| Formula | Symmetry | System | Functional | Remark | Highest zone-center phonon [cm-1] | lab value |
|---|---|---|---|---|---|---|
| tetragonal Hf2 La1 Na1 O6 | I-42m, no. 121 | - | SevenNet-l3i5 (machine-learned potential) | without LO-TO splitting | 801 | - |
| Hg4Sn2S4TeSe | Amm2 | - | PET-OMAD-S (machine-learned potential) | without LO-TO splitting | 233 | - |
| cubic BaSnO3 | - | +1.5% uniaxial strain parallel to [110] | DFT (PBEsol) | without LO-TO splitting | 619 | BaSnO3 (cubic perovskite, Pm-3m): highest zone-centre phonon 723 cm⁻¹ (single crystal, LO3 mode, flux-grown, far-IR spectroscopy) |
| BN | - | sheet, +2.25% biaxial strain in its plane | GFN1-xTB (tight binding) | without LO-TO splitting | 1125 | - |
| Pb3Ge7 | Cm | - | PET-MAD-S 1.6 (machine-learned potential) | without LO-TO splitting | 260 | - |
| TaC | P-6m2 | on the lattice of WC | DFT (PBEsol) | without LO-TO splitting | 639 | - |
| L12 Ni3Ge | Pm-3m | on the lattice of Ni3Si | DFT (PBE) | without LO-TO splitting | 319 | - |
| TiW | Pm-3m | +1% biaxial strain in the (001) plane, other dimensions held | DFT (PBE) | without LO-TO splitting | 232 | - |